* Rb2K2BeAs2 [R-3m]: PET-OMAD-S (machine-learned potential) modulus of rigidity (Hill average) 5.49 GPa, Hill Young's modulus E_H 14.72 GPa, C11 26.17 GPa, C12 10.32 GPa, C13 7.57 GPa, C33 36.58 GPa
* In4Al2P2SbAs3 [Pm]: TPSSh strong optical absorption onset E_onset at 10 μm⁻¹ 2.388 eV, spectral reflectance at 589 nm 32.33 %, n(589 nm) 3.619, k at 589 nm 0.243, n(193 nm) 1.415, k at 193 nm 2.590
* Ba2TiNbO6 [Fm-3m], neutral Ti interstitial, 40-atom cell, from the pure elements: PET-MAD-S 1.6 (machine-learned potential) ΔE_f 5.0 eV
* Ag-Au-Sn compound AgAu₃Sn [C2/c]: hybrid DFT (HSE06) (remark: doubtful: it includes the strain energy of another functional's geometry) E_form 0.0 eV per atom
* GaAlBAs₃ [Cm]: PET-OMAD-S (machine-learned potential) modulus of rigidity (Hill average) 48.76 GPa, Hill Young's modulus E_H 122.0 GPa, Poisson's ratio ν_H in the Hill approximation 0.251, Vickers hardness predicted by an empirical model 7.363 GPa, longitudinal wave speed c_L in a polycrystal 5.561 km/s, S-wave velocity of the polycrystalline material 3.207 km/s
* Ni-Al compound NiAl₂ [Fm3̄m]: DFT (PBEsol) compression modulus 120 GPa
* Ta-Rh compound Ta₂Rh₃ [Fdd2], (100) surface, 9.4 Å thick film: r2SCAN+SOC DOS within ~0.2 eV of E_F 0.848 states/eV per atom
* MgScCuZn [F-43m], (110) surface, 4.5 Å film: hybrid DFT (HSE06) DOS within ~0.2 eV of E_F 0.415 states/eV per atom
* Pd-Ni compound PdNi₅ [P6̄m2], (112̄0) surface, 3.8 Å thick film: DFT (PBEsol) magnetic moment per atom 0.7 μB per atom
* cobalt aluminum silicide (CoAlSi) [P2₁/m], Si(Co)×, 36-atom supercell, elemental reference states: r2SCAN+rVV10 (remark: doubtful: it includes the strain energy of another functional's geometry) ΔE_f 2.1 eV
* ruthenium tungsten oxide (RuWO₅) [Pmma], (100) surface, 9.6 Å thick film: hybrid DFT (HSE06) (remark: doubtful: the k-mesh, or the interpolation on it, may be too coarse) vacuum work function 4.5 eV
* (112̄0)-oriented Cd₂Zn₂S₃Te surface [R3m], 6.1 Å thick film: DFT (r2SCAN) conduction band minimum below the vacuum level 3.7 eV
* Ni3Ge4 [C2/m]: DFT (PBEsol) compression modulus 145 GPa
* Ge₈Si₅C₃ [Cm], v(Si)× (site 5 of 5), 48-atom supercell, elemental reference states: GAM (remark: doubtful: it includes the strain energy of another functional's geometry) ΔE_f 1.4 eV
* Mg-Pt compound MgPt₈ [I4/mmm]: DFT (r2SCAN) mean atomic volume 15 Å³ per atom
* Mg-Ir-Zn compound Mg₂IrZn₂ [C2/c], (001) surface, 6.6 Å thick film: BLYP vacuum work function 2.9 eV
* Ag₂Al₂SSe₃ [C2], P(S), 1 out of 4: hybrid DFT (HSE06) (remark: doubtful: it includes the strain energy of another functional's geometry) ΔE_sub 2.1 eV
* montebrasite (LiHAlPO₅), Si(Al) (site 1 of 2), 1 out of 4: GW (G₀W₀@r2SCAN) calculated largest gap near E_F 5.287 eV, calculated E_gap (HOMO-LUMO) 2.050 eV
* barium titanium selenide (Ba₂Ti₃Se₈) [C2/m]: DFT (PBEsol) Debye temperature Θ_D from the average sound velocity 158.1 K
* scandium indium gallium nitride (Sc₃In₃Ga₂N₈) [C2/m], v(In)× (site 2 of 2), supercell of 48 atoms: hybrid DFT (HSE06) calculated largest gap near E_F 1.788 eV, calculated E_gap (HOMO-LUMO) 0.000 eV, total magnetic moment per cell 3 μ_B, largest single-site spin moment (m_max) 0.498 μ_B
* CsKNaUCl₆ [F4̄3m]: PBEsol+SOC (remark: doubtful: the cell and its end members may not have kept one structure) mixing enthalpy with respect to Fm3̄m Cs₂NaUCl₆ and Fm3̄m K₂NaUCl₆ 0.382 meV atom⁻¹
* Ru-Al compound RuAl₃ [P4₂/mnm], (001) surface, 9.8 Å thick film: DFT (r2SCAN) surface energy σ 2.1 J/m2
* cubic ZrV₂O₇ [Pa3̄], In(Zr), 1 out of 4: r2SCAN+D3(BJ)-ATM calculated largest gap near E_F 2.966 eV, calculated E_gap (HOMO-LUMO) 0.000 eV; vs measured: undoped ZrV2O7 (Pa-3): optical gap 2.05 eV (ceramic, 298 K, UV-vis absorption)
* Y₅SbBi₄ [I4/m]: DFT (r2SCAN) E_form -1.2 eV per atom
* Sc6Al2CN [Fm-3m], neutral Sc-on-Al antisite, 40-atom cell, from the pure elements: PET-MAD-S 1.6 (machine-learned potential) ΔE_f 2.9 eV
* Co-Ni-Cu compound CoNi₂Cu [R3̄m], (112̄0) surface, 6.2 Å thick film: r2SCAN+rVV10 magnetic moment per atom 0.9 μB per atom
* Zr-Ag-In compound Zr₂AgIn [P4/mmm], (110) surface, 4.4 Å thick film: HISS calculated electronic band gap 0.0 eV
* HgZn7S4Te4 [P3m1], neutral S vacancy (site 4 of 4), 48-atom cell, from the pure elements: hybrid DFT (HSE06) (remark: doubtful: it includes the strain energy of another functional's geometry) ΔE_f 3.8 eV
* GaB₄P₄Sb [I4̄], Ga(Sb)×, 40-atom supercell, elemental reference states: r2SCAN+D3(BJ) ΔE_f 1.7 eV
* Fe-Al compound Fe₃Al₄ [C2/m], Sn(Al) (10-fold site), 8.33% Sn-doped: PBEsol+DMFT largest persistent d-electron local moment in the paramagnet 1.506 μ_B, largest instantaneous d-shell magnetic moment 2.120 μ_B
* Sr-Ti-Pt-Al compound SrTiPt₂Al [I4̄m2], Ge(Al), 1 out of 5: DFT (r2SCAN) DOS within ~0.4 eV of E_F 0.816 states/eV per atom
* lanthanum copper oxide (La₄Cu₂O) [I4/mmm], (100) surface, 4.9 Å thick film: DFT (r2SCAN) calculated electronic band gap 0.0 eV